Simulation summary

We ran r2SCAN on Zn4Mn in Im-3m, cubic (remark: not the ground state; doubtful) and found that its electronic density of states near the Fermi level (within about 0.4 eV) is 0.664 states/eV per atom. When V5B2Si in I4/mcm, tetragonal (ε_biax = +2% in the (001) plane, all other strains zero) is calculated with AM05, the electronic density of states near the Fermi level (within about 0.4 eV) is 0.496 states/eV per atom, the ΔE vs. the undeformed cell is 15.86 meV per atom and the average in-plane normal stress (+ tensile, − compressive) is 11.22 GPa. When PbSi5 in P2/m, monoclinic is calculated with PW91, the electronic density of states near the Fermi level (within about 0.4 eV) is 0.095 states/eV per atom. When BiCu4As3S4 in Pm, monoclinic is calculated with PW91 (remark: doubtful: the average over energy may be far from the value at the Fermi level itself, and can even change the other way), the electronic density of states near the Fermi level (within about 0.4 eV) is 0.124 states/eV per atom. When Nb2HfPb3O9 in Cmmm, orthorhombic is calculated with PBEsol, the electronic density of states near the Fermi level (within about 0.4 eV) is 0.307 states/eV per atom. When Lu2C3 in I-43d, cubic (lattice fixed to that of La2C3) is calculated with r2SCAN, the electronic density of states near the Fermi level (within about 0.4 eV) is 0.324 states/eV per atom. When NiCo3SiGe in Pm, monoclinic ((010) biaxial strain, ε = +3%) is calculated with PBE, the electronic density of states near the Fermi level (within about 0.4 eV) is 0.889 states/eV per atom, the spin polarization near the Fermi level is -31.14 %, the maximum local spin moment is 0.806 μB, the ΔE vs. the undeformed cell is 16.60 meV per atom and the average in-plane normal stress (+ tensile, − compressive) is 7.387 GPa. When AuFeOTe in Cmme is calculated with PBE, the electronic density of states near the Fermi level (within about 0.4 eV) is 0.725 states/eV per atom and the maximum local spin moment is 3.168 μB. When In3Cu5O4 in C2/m (at 5 GPa) is calculated with PBE, the electronic density of states near the Fermi level (within about 0.4 eV) is 0.144 states/eV per atom. When W2VN3 in R32, rhombohedral ((0001) biaxial strain, ε = -1.2%) is calculated with LDA, the electronic density of states near the Fermi level (within about 0.4 eV) is 0.466 states/eV per atom, the ΔE vs. the undeformed cell is 7.124 meV per atom and the average in-plane normal stress (+ tensile, − compressive) is -10.16 GPa. We ran vdW-DF-C09 on Ni5PtFe2 in Pmm2, orthorhombic (+3% [001] uniaxial strain) and found that its electronic density of states near the Fermi level (within about 0.4 eV) is 0.900 states/eV per atom, its spin polarization near the Fermi level is -54.33 % and its maximum local spin moment is 2.863 μB. We ran optB88-vdW on HfNb3O8 in Pmmm and found that its electronic density of states near the Fermi level (within about 0.4 eV) is 0.454 states/eV per atom. We ran LAK on Ti3HfSi4 in P2_1/m, monoclinic (-0.75% [100] uniaxial strain) and found that its electronic density of states near the Fermi level (within about 0.4 eV) is 0.334 states/eV per atom. When AlIn in Fd-3m is calculated with PBE, the electronic density of states near the Fermi level (within about 0.4 eV) is 0.454 states/eV per atom. When SrRuO3 in Pnma is calculated with PBE+D2, the electronic density of states near the Fermi level (within about 0.4 eV) is 0.850 states/eV per atom. When Sc7YN8 in Cmmm, orthorhombic is calculated with PBEsol, the electronic density of states near the Fermi level (within about 0.4 eV) is 0.041 states/eV per atom. We ran LDA on W3TiSe5Te3 in P3m1 and found that its electronic density of states near the Fermi level (within about 0.4 eV) is 0.316 states/eV per atom. When TiNb3O8 in C2/m, monoclinic ((001) biaxial strain, ε = -1.5%) is calculated with PBE, the electronic density of states near the Fermi level (within about 0.4 eV) is 0.514 states/eV per atom, the spin polarization near the Fermi level is 2.38 %, the ΔE vs. the undeformed cell is 4.251 meV per atom and the average in-plane normal stress (+ tensile, − compressive) is -3.634 GPa. When Al2GaCl9 in P-3m1, trigonal is calculated with PBE (remark: doubtful), the electronic density of states near the Fermi level (within about 0.4 eV) is 0.084 states/eV per atom. We ran r2SCAN on W2Nb2ZrHf in Pmma, orthorhombic (lattice fixed to that of HfZrV2W2) and found that its electronic density of states near the Fermi level (within about 0.4 eV) is 0.708 states/eV per atom. When ReHf3S8 in P-6m2, hexagonal (pressurized to 1.5 GPa) is calculated with r2SCAN (remark: doubtful), the electronic density of states near the Fermi level (within about 0.4 eV) is 0.246 states/eV per atom. When Au3InO2 in Pmma, orthorhombic (+0.75% [001] uniaxial strain) is calculated with SCAN, the electronic density of states near the Fermi level (within about 0.4 eV) is 0.172 states/eV per atom. When W3Hf3C5 in Cm, monoclinic ((001) biaxial strain, ε = +0.5%) is calculated with PBEsol, the electronic density of states near the Fermi level (within about 0.4 eV) is 0.355 states/eV per atom, the ΔE vs. the undeformed cell is 0.877 meV per atom and the average in-plane normal stress (+ tensile, − compressive) is 2.428 GPa. When Hf4CN3 in C2/m, monoclinic (C2/m ordering, 38% unlike pairs) is calculated with SCAN, the electronic density of states near the Fermi level (within about 0.4 eV) is 0.242 states/eV per atom. When cubic ReO3 in Pm-3m (started as Pm-3m) is calculated with LDA (remark: doubtful), the electronic density of states near the Fermi level (within about 0.4 eV) is 0.215 states/eV per atom. We ran PBE on Ti2Ni in Fd-3m (at 1.5 GPa) (remark: doubtful: the average over energy may be far from the value at the Fermi level itself, and can even change the other way) and found that its electronic density of states near the Fermi level (within about 0.4 eV) is 1.453 states/eV per atom. We ran PBE on Cu3Se2Te in P3m1, trigonal ((0001) biaxial strain, ε = +2%) and found that its electronic density of states near the Fermi level (within about 0.4 eV) is 0.363 states/eV per atom. We ran PBEsol on Nb2C in Pnma, orthorhombic ((001) biaxial strain, ε = +2.25%) and found that its electronic density of states near the Fermi level (within about 0.4 eV) is 0.492 states/eV per atom, its ΔE vs. the undeformed cell is 19.36 meV per atom and its average in-plane normal stress (+ tensile, − compressive) is 10.07 GPa. When W2Nb2As3P5 in Cm, monoclinic (uniaxial [010] strain of +2%, laterally clamped) is calculated with PBEsol (remark: doubtful: the average over energy may be far from the value at the Fermi level itself, and can even change the other way), the electronic density of states near the Fermi level (within about 0.4 eV) is 0.305 states/eV per atom. We ran LDA on δ-MoN in P6_3mc, hexagonal ((0001) biaxial strain, ε = -3.6%) and found that its electronic density of states near the Fermi level (within about 0.4 eV) is 0.464 states/eV per atom. We ran PBE on In3Te4 in Fd-3m, cubic and found that its electronic density of states near the Fermi level (within about 0.4 eV) is 0.342 states/eV per atom. We ran LDA on SiC in Pmm2 (+4.5% biaxial strain in the (100) plane) and found that its electronic density of states near the Fermi level (within about 0.4 eV) is 0.188 states/eV per atom.